Computed values

C17H19NO2S (Cc) by r²SCAN+rVV10 → average Bader volume of C 9.7 Å3, average Bader volume of H 6.1 Å3, average Bader volume of O 18.3 Å3, average Bader volume of N 10.7 Å3, average Bader volume of S 25.5 Å3
VRb4Se4 (P42/nmc, no. 137) by r²SCAN+rVV10 → electron eff. mass (ab plane) 5.8 m_0, effective electron mass in the c direction 25 m_0
AlGaCdSe3S (P1, no. 1) by r²SCAN+rVV10 → calculated band gap 2.54 eV
Ga2Cu4Ca3 (C2/m, no. 12) by DFT-r2SCAN → Fermi-level DOS projected onto Ca 3d orbitals (per eV per Ca atom) 0.37, Fermi-level DOS projected onto Cu 3d orbitals (per eV per Cu atom) 0.12, Fermi-level DOS projected onto Ga 4s orbitals (per eV per Ga atom) 0.030, Fermi-level DOS projected onto Ga 4p orbitals (per eV per Ga atom) 0.75
Ca4Sr5 (I4/mmm, no. 139) by DFT-r2SCAN → plasma energy 3.05 eV, rms Fermi velocity ⟨v_F²⟩^(1/2) 4.24 ×10⁵ m/s, product of resistivity and mean free path 24.7 ×10⁻¹⁶ Ω m², smallest principal plasma frequency 3.00 eV, maximum plasma frequency 3.15 eV, figure of merit ρλ along the optimal transport axis 23.5 ×10⁻¹⁶ Ω m²
C10H8N2O4S (P-1, no. 2) by r²SCAN+rVV10 → B/G ratio 2.48, speed of sound (longitudinal) 4.04 km/s, S-wave velocity VS 2.07 km/s, average speed of sound 2.31 km/s, θD 322 K, minimum lattice thermal conductivity 0.99 W/(m K)
HgKBrF2 (P21/m, no. 11) by r²SCAN+rVV10 shifted to the HSE06 gap → real part of the refractive index for E ∥ b at 589 nm 1.68, refractive index at 589 nm at 34° to the c axis 1.70, refractive index at 589 nm in a direction 24° from the a axis 1.90
GaIr4Sc5 (P4/mmm, no. 123) by DFT-r2SCAN → Bader partial charge averaged over Sc sites 1.60 e, Bader partial charge averaged over Ir sites -1.72 e, Bader partial charge averaged over Ga sites -1.13 e
ZrS3 (P21/m, no. 11) by r²SCAN+rVV10 → pressure coefficient of the band gap dE_g/dP -24.8 meV/GPa, calculated volume deformation potential of the band gap aV 0.94 eV, calculated volume deformation potential of the minimum direct band gap -0.38 eV, modulus of hydrostatic compression 37.9 GPa
TiSnAs (P4/nmm) by DFT-r2SCAN → plasma energy 5.30 eV, rms Fermi velocity ⟨v_F²⟩^(1/2) 6.19 ×10⁵ m/s, product of resistivity and mean free path 12.2 ×10⁻¹⁶ Ω m², smallest principal plasma frequency 3.74 eV, maximum plasma frequency 5.93 eV, figure of merit ρλ along the optimal transport axis 9.95 ×10⁻¹⁶ Ω m²
Pt5Pd4Rh (P4/mmm, no. 123) by DFT-r2SCAN → modulus of rigidity 71.7 GPa, Young's modulus of elasticity 195 GPa, Poisson ratio 0.36, density 16.6 g cm⁻³, modulus of hydrostatic compression 226 GPa, universal anisotropy 0.59
Pt2Sr2Si (C2/c, no. 15) by DFT-r2SCAN → Bader partial charge averaged over Sr sites 1.35 e, Bader partial charge averaged over Pt sites -1.45 e, Bader partial charge averaged over Si sites 0.21 e